Computed values

compound	symmetry	functional	T_MF [K]	T_CW [K]	bandwidth of spin-wave excitations [meV]	maximum magnon velocity [km/s]
C12H12N4NiO4	Fddd, #70	r²SCAN+rVV10	58	-58	15	12